First-principles data

We ran optB88-vdW//rev-vdW-DF2 on CH2CHCH(ads) → CH2CHC(ads) + H(ads) on the Ir(211) surface (remark: the same calculation in rev-vdW-DF2 missed its lab check) and found that its reaction barrier measured from the adsorbed reactant is 0.98 eV.

We ran B2GP-PLYP-D3(BJ)//ωB97X-D3(BJ) on the gas-phase dissociation Se(NEtMe)(OH) → Se(NEtMe) + OH (remark: not checked against measurements) and found that its BDE(0 K) is 2.51 eV.

We ran DFT-HSE06 on a N interstitial in 3C-SiC [F-43m] (3C polytype, charge 0, spin 1/2, about C2v symmetry, nucleus: Si with 4 C at 1.88 to 1.89 Å, 3.1 Å from the atom with the most spin, mean of 2 alike) (remark: the isotropic part lacks core polarization) and found that its ²⁹Si HFC Axx (principal value of smallest magnitude) is -4.70 MHz, its intermediate-magnitude principal value of the ²⁹Si hyperfine tensor is -4.89 MHz and its ²⁹Si HF tensor principal value Aii (largest in magnitude) is -6.50 MHz.

We ran ωB97M-V/C-PCM//B3LYP-D4 on HCl attack on a Ge(OH)3-OGeH3 cluster representing GeO2 with Ge–O bond rupture in aqueous medium (associative mechanism, 3 additional explicit waters, preformed etchant complex at 1 mol/L) (remark: this method missed its lab check) and found that its complexation free energy at 25 °C (reactant complex minus separated reactants) is 16.1 kJ/mol, its Gibbs free energy of the first transition state (Ge-Cl bond formation and H transfer) relative to the separated reactants at 25 °C is 2.0 kJ/mol, its ΔG(separated reactants → intermediate adduct) at 25 °C is -0.5 kJ/mol, its Gibbs energy at 25 °C of the second transition state, where the germanium–oxygen bond breaks, referenced to infinitely separated reactants is 24.1 kJ/mol and its G_rel of the product complex (25 °C, reference: infinitely separated reactants) is 20.0 kJ/mol.

We ran DFT-r2SCAN on C on O's site next to C on O's site in monoclinic HfO2 [P21/c] (charge 0, at a 4-fold site of O and a 3-fold site of O, C1 symmetry, local vibrational mode: the only one, mainly a stretch of C-C) (remark: its lab check passed, but had no case like this) and found that its ¹²C→¹³C isotope shift of the harmonic frequency with both defect C atoms substituted is -52.2 cm⁻¹.

When fcc Al(100) with 15.7 nm⁻² of O, randomly deposited and then annealed (mean over 2 configurations, 128 Å² surface unit cell) is calculated with LAK + Boltzmann transport (remark: the same calculation in r2SCAN missed its lab check), the complement of the specularity parameter, 1 - p (0 for specular scattering) is 0.635 and the one surface's contribution to (ρ − ρ0)d in a thick film is 7.36 μΩ cm nm.

When [CuO(H2O)4]⁺(aq) (square pyramidal, triplet) is calculated with B3LYP-D4/C-PCM with 12 explicit outer waters, the ⟨r(Cu–O_oxo)⟩ is 1.888 Å, the ⟨r(Cu–OH2)⟩ is 2.110 Å, the average number of hydrogen bonds donated to outer-sphere water molecules is 8 and the average number of HBs accepted from the outer solvating waters is 3.7.

We ran r²SCAN+rVV10 on Si0.5Ge0.5(100)-(2×1) with one H per dimer atom, after adsorption of 4.9 HCl per nm² (1.23 nm² slab cell) (remark: a rebuilt layer, which a real surface needn't reach; one random arrangement of the alloy; this method missed its lab check on level shifts) and found that its vacuum level offset between the modified and unmodified surfaces (modified minus unmodified), referenced to the bulk-like region of the slab is 0.58 eV.

When MoCl5 adsorbed on a full inhibitor layer of (dimethylamino)trimethylsilane (bound by SiMe3(NMe2) + H* → SiC3H9* + C2H7N; 3.0 per nm²), less one molecule per cell, on m-ZrO2(-111) hydroxylated with 4.5 bridging OH nm⁻² (1.33 nm² supercell, gas pressure 10 Pa) is calculated with transition-state theory on optB88-vdW//r²SCAN+rVV10 (remark: not checked against measurements; with estimated vibrations), the log10 of the equilibrium fractional coverage by the intact molecule at 400 °C, ignoring reactions is -0.2.

When a free-standing (001) slab of polar orthorhombic (Pca21) HfO2 with 6 cation layers (polar axis c, 1×2 cell, with 2 × (OH⁻ added on the positive face and H⁺ added on the negative face), doped with 1 Ta for Hf and 1 N for O per 52 Å² cell, dopants in the outermost cation layer at the polarization's negative face) is calculated with r²SCAN+rVV10 (remark: not checked against measurements; includes a lasting rearrangement of the host; sensitive to the arrangement of H; the k-mesh can miss a band edge), the ionisation energy of the positively polarised face is 6.86 eV, the ionization energy of the negative polar surface is 7.28 eV, the electron affinity of the positive polar surface is 2.40 eV, the χ (P⁻ surface) is 2.83 eV and the computed band gap (counting any surface states) is 4.45 eV.

We ran DFT-PBEsol on (Sc, Cl) co-doped rutile TiO2 with 1 Sc replacing Ti and 1 Cl replacing O in 8 formula units (lowest-energy configuration in the search, zero-stress geometry, symmetry Cm, a ≤ b along the parent rutile axes) (remark: not checked against measurements; the cell is polar, so this may be a frozen ferroelectric's response; undoped rutile TiO2 comes out much too soft; includes local shifts around the defects) and found that its polarization P from ionic displacements and formal charges is 17.4 μC cm⁻².

When an excess Al atom in non-crystalline Y2Si2O7 (q = +1, mean over supercells) is calculated with DFT-r2SCAN (remark: a learned potential made the glass), the atoms-in-molecules charge of Al in the pre-migration state is 2.58 e, the net magnetic moment (spin) before the hop is 0 μ_B, the d_min(Al–X), X = any atom, migration initial state is 1.77 Å and the host strain energy at the start of the migration path is 9.38 eV.